Computed values

Formula, System, Method, Remark, "Bulk-to-segregation-site energy difference for the solute, substitutional in bulk MoSi₂ as reference (negative = exothermic segregation) [eV]"
Cl substituting for Si at the (112)[1-10] symmetric tilt grain boundary in C11b MoSi2, "substituting for Si 1.1 Å from the boundary plane, one solute atom per 0.82 nm²", DFT (r2SCAN), not checked against measurements, -1.31